Simulation summary

RPBE//rev-vdW-DF2 run on the reaction RuCl2(CO)2* → RuCl2(CO)* + CO* on Ru(0001) (remark: this method puts whole depositions too far uphill) finished: reaction energy (each species adsorbed separately) = 0.26 eV
r2SCAN+rVV10//rev-vdW-DF2 run on the reaction CH3OH* + F* → CH3O* + HF* on Mo(110) (remark: not checked against measurements) finished: reaction energy (each species adsorbed separately) = 0.18 eV